When C1 Hf1 Si1 W1 (space group R3m, rhombohedral) (under an applied pressure of 20 GPa) is calculated with DFT-LDA, the average band velocity magnitude at E_F is 3.591 10⁵ m/s.

When Ag2 Au1 Sn1 (space group P3m1, trigonal) is calculated with LAK (remark: doubtful), the average band velocity magnitude at E_F is 10.93 10⁵ m/s.

When Cd1 Pd1 (space group Pm-3m, cubic) is calculated with MS2 (remark: doubtful), the average band velocity magnitude at E_F is 7.957 10⁵ m/s.

We ran optB88-vdW on L12 Ni3Sn (+0.5% isotropic strain within the (001) plane) and found that its average band velocity magnitude at E_F is 1.400 10⁵ m/s.

When Ba1 Ir1 La2 (space group R-3m, rhombohedral) (-0.5% isotropic strain within the (0001) plane) is calculated with r2SCAN meta-GGA (remark: doubtful), the average band velocity magnitude at E_F is 3.111 10⁵ m/s.

We ran DFT (PBEsol) on B2 FeSi (-0.5% [001] uniaxial strain) (remark: doubtful) and found that its average band velocity magnitude at E_F is 1.662 10⁵ m/s.

We ran HSE06 hybrid DFT on C1 Ga1 Hf2 (space group R3m, rhombohedral) (under an applied pressure of 8 GPa) and found that its average band velocity magnitude at E_F is 7.548 10⁵ m/s.

We ran DFT (PBEsol) on Au1 Cu1 Hf1 In1 (space group F-43m, cubic) (remark: doubtful) and found that its average band velocity magnitude at E_F is 6.986 10⁵ m/s.

We ran AM05 on Au2 Ti1 (space group I4/mmm, tetragonal) (+0.75% isotropic strain within the (110) plane) and found that its average band velocity magnitude at E_F is 1.841 10⁵ m/s.

When Al1 Pb1 Zn1 Zr1 (space group Pmmm, orthorhombic) (ε_biax = -2.4% in the (001) plane, all other strains zero) is calculated with LDA (VWN) (remark: doubtful), the average band velocity magnitude at E_F is 5.785 10⁵ m/s.

We ran DFT-LDA on Eu1 Pd1 (space group Cmcm, orthorhombic) and found that its average band velocity magnitude at E_F is 0.367 10⁵ m/s, its spin polarization around the Fermi energy is 95.46 % and its largest atomic spin magnetic moment is 6.660 Bohr magnetons.

As measured, Mn1 Pd1 (CuAuI type, P4/mmm) at ambient pressure has an ordered moment of 4.4 μB (for Mn, 298 K, neutron diffraction). When Mn1 Pd1 (space group P4/mmm, tetragonal) (under an applied pressure of 3 GPa) is calculated with rVV10 (remark: not the ground state), the average band velocity magnitude at E_F is 5.245 10⁵ m/s, the spin polarization around the Fermi energy is -46.89 % and the largest atomic spin magnetic moment is 3.956 Bohr magnetons.

When B2 IrAl (space group Pm-3m, cubic) (ε_biax = +1.5% in the (111) plane, all other strains zero) is calculated with optB88-vdW (remark: doubtful), the average band velocity magnitude at E_F is 3.524 10⁵ m/s.

We ran vdW-DF-C09 on O2 Sr1 Ta1 (space group C2/m, monoclinic) (in the unit cell of CaTaO2) (remark: doubtful) and found that its average band velocity magnitude at E_F is 6.585 10⁵ m/s.

We ran OFR2 on L12 ErPt3 and found that its average band velocity magnitude at E_F is 3.920 10⁵ m/s, its spin polarization around the Fermi energy is -9.38 % and its largest atomic spin magnetic moment is 2.828 Bohr magnetons.

When In (space group P63/mmc) is calculated with r2SCAN meta-GGA (remark: doubtful), the average band velocity magnitude at E_F is 13.70 10⁵ m/s.

We ran DFT-LDA on Ba1 Sn1 (space group Cmcm, orthorhombic) and found that its average band velocity magnitude at E_F is 3.273 10⁵ m/s.

When Hf1 Po1 (space group Fm-3m, cubic) is calculated with HISS+SOC (remark: doubtful), the average band velocity magnitude at E_F is 5.747 10⁵ m/s.

We ran r2SCAN meta-GGA on ScSb (space group Pm-3m) (remark: doubtful) and found that its average band velocity magnitude at E_F is 2.999 10⁵ m/s.

We ran vdW-DF2 on Hg1 Pb1 Te2 (space group Amm2, orthorhombic) (remark: doubtful) and found that its average band velocity magnitude at E_F is 4.141 10⁵ m/s.

We ran DFT-LDA on Pt1 Te2 (space group P-3m1, trigonal) (+1% isotropic strain within the (0001) plane) (remark: doubtful) and found that its average band velocity magnitude at E_F is 5.401 10⁵ m/s.

When Hf1 N1 (space group P63/mmc, hexagonal) (-2.25% [0001] uniaxial strain) is calculated with DFT-LDA (remark: doubtful), the average band velocity magnitude at E_F is 5.027 10⁵ m/s.

When Cu3Au-type PtCu3 (+2% isotropic strain within the (110) plane) is calculated with HSE06 hybrid DFT (remark: doubtful), the average band velocity magnitude at E_F is 8.766 10⁵ m/s.

We ran PBEsol+SOC on L12 VRh3 (-1.6% isotropic strain within the (001) plane) and found that its average band velocity magnitude at E_F is 4.729 10⁵ m/s.

We ran TPSS on Mo1 Nb2 Ni1 (space group P4/mmm, tetragonal) (remark: doubtful) and found that its average band velocity magnitude at E_F is 3.140 10⁵ m/s.

When Pr2 Si1 Zn1 (space group P4/mmm, tetragonal) is calculated with DFT (PBEsol), the average band velocity magnitude at E_F is 0.694 10⁵ m/s, the spin polarization around the Fermi energy is 81.51 % and the largest atomic spin magnetic moment is 1.961 Bohr magnetons.

When Ag1 Pt1 (space group P4/mmm, tetragonal) is calculated with WC (remark: doubtful), the average band velocity magnitude at E_F is 5.277 10⁵ m/s.

We ran HSE06 hybrid DFT on Ba2ZnAl (space group Imm2) and found that its average band velocity magnitude at E_F is 4.448 10⁵ m/s.

We ran DFT-LDA on As1 Y1 (space group Pm-3m, cubic) (in the unit cell of YSb) (remark: doubtful) and found that its average band velocity magnitude at E_F is 3.656 10⁵ m/s.

When Ni1 Pt3 (space group Pm-3m, cubic) (in the unit cell of NiCd3) is calculated with DFT (PBEsol) (remark: doubtful), the average band velocity magnitude at E_F is 2.396 10⁵ m/s.

When Sn1 Ti3 (space group Pm-3m, cubic) is calculated with r2SCAN meta-GGA (remark: doubtful), the average band velocity magnitude at E_F is 1.896 10⁵ m/s.

When Cu3 W1 (space group Fm-3m, cubic) (-1.2% isotropic strain within the (001) plane) is calculated with r²SCAN-L, the average band velocity magnitude at E_F is 3.366 10⁵ m/s, the E_strained − E_unstrained is 0.607 meV atom⁻¹ and the direction-averaged in-plane stress σ_ip (positive for tension) is -0.172 GPa.